Calculated properties

crystal  space group  functional  total magnetic moment per atom [μ_B/atom]
Bi₄Ca₄O₁₃W  P4/m, tetragonal  r²SCAN+rVV10  0.00